According to DFT (r2SCAN), YFe2AsN (space group Cmcm) has a ΔHf of -0.80 eV atom⁻¹.
At the DFT (r2SCAN) level, Mg3In8 (space group C2/m) shows a ΔHf of -0.07 eV atom⁻¹.
At the DFT (r2SCAN) level, NbFe (space group R-3m) shows a ΔHf of -0.03 eV atom⁻¹.
According to DFT (r2SCAN), Ce₂Ir₅B₄ (space group Fmmm, no. 69) has a ΔHf of -0.81 eV atom⁻¹.
According to DFT (r2SCAN), Sr₂Zn₂Al (space group C2/m, no. 12) has a ΔHf of -0.24 eV atom⁻¹.
At the r²SCAN+rVV10 level, Rb₅TaTl₂As₄ (space group Pnma, no. 62) shows a ΔHf of -0.58 eV atom⁻¹.
At the DFT (r2SCAN) level, Cs₂KCdF₆ (space group Fm-3m, no. 225) shows a ΔHf of -2.57 eV atom⁻¹.
At the DFT (r2SCAN) level, SmAg₂Ge₂ (space group I4/mmm, no. 139) shows a ΔHf of -0.45 eV atom⁻¹.